Formula  System  Functional  Remark  Result
sapphire (Al₂O₃)  complex formed by Cl at the O position and Ga at the Al position, charge 0, spin 1/2, about C1 symmetry, nucleus: O with 3 Al at 1.81 to 1.93 Å and 1 Ga at 1.90 Å, 1.9 Å from the atom with the most spin  r2SCAN on HSE06 geometries  this charge is never the stable one; in a test radical the isotropic part was over 25% off the all-electron value  Fermi contact hyperfine coupling a_iso of ¹⁷O -155 MHz; axial component of the ¹⁷O hyperfine tensor, (A∥ − A_iso)/2 -19.4 MHz
monoclinic HfO₂  complex formed by Lu at the Hf position and an interstitial Li atom, charge +1, spin 1/2, about C1 symmetry, nucleus: O with 1 Li at 1.80 Å, 2 Hf at 2.05 to 2.16 Å and 1 Lu at 2.21 Å, 2.82 Å from the atom with the most spin  DD-PBE0 on HSE06 geometries  -  Fermi contact hyperfine coupling a_iso of ¹⁷O -9.50 MHz; axial component of the ¹⁷O hyperfine tensor, (A∥ − A_iso)/2 -7.73 MHz; site spin magnetisation (Voronoi-cell integration) 0.043 electrons